Simulation summary

- hexagonal AlN (P63mc, No. 186), wurtzite, [0001] tension under constant 2 GPa hydrostatic tensile stress, other stress components relaxed, stress and strain relative to the hydrostatic state: DFT-r2SCAN volume change (at 1% tensile strain) 0.6 %, volume change (at 2.5% tensile strain) 1.7 %, volume change (at 5% tensile strain) 3.5 %, volume change (at 7.5% tensile strain) 5.5 %, volume change (at 10% tensile strain) 7.6 %, volume change (at 12.5% tensile strain) 9.8 %
- initially bare rutile SnO2(110), after adsorbing 7.0 HCl per nm², removal of one surface atom as SnCl4(g), 1.29 nm² cell: RPBE//r²SCAN+rVV10 (remark: not checked against measurements; a rebuilt layer, which a real surface needn't reach; an upper bound; sensitive to the slab's thickness) removal energy (at the easiest site found, with any ligands taken from the surface) 0.51 eV
- Cl-covered Mo(110) at a coverage of 1.2 Cl atoms/nm², starting from the clean surface, reaction 1/2 Cl2(g) → Cl(surface), 0.84 nm² slab cell: r²SCAN+rVV10 (remark: this method missed its lab check) mean reaction energy (from zero up to this coverage) -3.27 eV
- amorphous SiO2 film surface with an areal OH density of 4.1/nm², reaction O-H* + MoCl5 → O-MoCl4* + HCl at a full inhibitor layer of dichlorodimethylsilane (bound by SiMe2Cl2 + H* → SiC2H6Cl* + HCl; 2.8 per nm²), less one molecule per cell,, in-plane cell area 1.45 nm²: r²SCAN+rVV10 (remark: not checked against measurements; one patch of a glass that a learned potential made; the slab has a lower form) transition-state energy (relative to the separated reactants) 0.25 eV, activation barrier (from the adsorbed state) 0.92 eV, shift of the transition-state energy by the inhibitor (inhibited less uninhibited surface, each at its best site) 0.66 eV, reaction energy (from the separated reactants to the adsorbed products) -0.37 eV, reaction energy (from the separated reactants to the separated products) -0.07 eV